DFT results

monoclinic LaY2In3Se6 (space group C2/m, #12) (C2/m order with 56% unlike pairs) was studied in HSE, where its volume equals 29.8 Å³/atom.
Within GGA-PBEsol, monoclinic CuInSeS (space group Cc, #9) is found to have a volume of 22.3 Å³/atom.